Simulation summary

Calculations on one impact of a neutral 8 eV He atom on clean W(100) (normal incidence, impact parameters 1.45 and 1.70 Å to two top-layer W atoms, slab at 0 K, depth measured from the topmost host atom, positive inward) with r2SCAN molecular dynamics (remark: one trajectory, not a mean) yield a gain in potential energy (at 0.7 fs) of 0.06 eV, a gain in potential energy (at 4 fs) of 0.22 eV, a gain in potential energy (at 7.4 fs) of 0.63 eV, a gain in potential energy (at 10.9 fs) of 1.61 eV, a gain in potential energy (at 14.9 fs) of 4.08 eV and a gain in potential energy (at 20.4 fs) of 5.88 eV. Calculations on one impact of a neutral 35 eV Ar atom on Si(100)-(2×1), with one F on each dimer atom (incident along the normal, aimed at a point 0.1 Å from the highest Si atom, on a line that passes 0.59 Å from F 1.5 Å above the top and 0.10 Å from Si at the top, slab at 0 K, depths below the host's highest atom, negative above it) with r2SCAN molecular dynamics (remark: one trajectory, not a mean) yield a gain in potential energy (at 258.1 fs) of 18.52 eV and a gain in potential energy (at 341.6 fs) of 14.20 eV.